According to PBEsol on r²SCAN geometries, solute Zr atoms in cubic AlSc [Pm3̄m] (chemical potentials bounded by the elemental phases or spontaneous vacancy formation, competing compounds not considered) (remark: the same calculation in r2SCAN missed its lab check; this route is in doubt) has a Q (V_Sc mechanism, equilibrium, Sc-rich, from the most stable site) of 3.39 eV and an equilibrium E_a for Sc-vacancy-assisted diffusion from the ground-state site, Al-rich of 1.99 eV.